| Formula | Case | Method | Remark | Domain wall formation energy (< 0 when stripe domains are lower in energy) [meV/Å] | Maximum polar displacement within a domain as a fraction of the single-domain value |
|---|---|---|---|---|---|
| an uncharged 180° domain wall in an SnS-type monolayer of Sn2STe (Sn and S above, Sn and Te below) | started on a row with an upper metal, two walls per 6 cells | LDA | not checked against measurements; the wall may be at a saddle, and functionals differ widely | 28.46 | 1.02 |